First-principles data

According to PBEsol ΔSCF on r2SCAN+rVV10 geometries, a surface Mo atom (bonded to 10 Mo, and to Cl of the adsorbate; level with the adsorbate-free surface's top heavy atom; one of 5 alike) beside reacted TaCl5 (split into Cl3Ta (on Mo) and 2 × Cl (on Mo)) on Mo(110) (clean surface) (adsorbate coverage of 0.89 per nm²) (remark: its lab check passed, but had no case like this; other products may be lower) has a Mo 3d5/2 core-electron binding energy (CEBE) from E_F on a scale anchored to one measured line of 227.73 eV and a Mo 3d5/2 relative binding energy (substrate line set to zero) of -0.16 eV.